| Compound | Space group | Functional | Remark | Highest optical phonon frequency at Γ [cm^-1] |
|---|---|---|---|---|
| Ta2Ti2Ir3Rh | Fmmm | DFT-PBEsol | without LO-TO splitting | 269 |
| YScO3 | Imma | DFT-r2SCAN | without LO-TO splitting | 704 |